Sr$_5$Ag$_2$ intermetallic (C2/c) by r2SCAN → bulk modulus −V(∂P/∂V) 17.8 GPa
niobium vanadium silicide Nb$_2$V$_3$Si$_4$ (P2$_1$/c) by r2SCAN → bulk modulus −V(∂P/∂V) 198 GPa